Simulation summary

When cleavage through a sheet of P on Ir sites in the (111) plane of Ir (Fm-3m) (3.91 P per nm² or 1 per 4 primitive cells of the plane, neutral cell, cut between atomic planes 2.22 Å apart) is calculated with RPBE on rescaled r2SCAN geometries (remark: the same calculation in r2SCAN missed its lab check), the relaxed ΔW_sep per P atom (bulk-to-surface E_seg, negative if embrittling) is -1.28 eV and the relative change in relaxed cleavage energy compared with the pristine crystal is -18.9 %.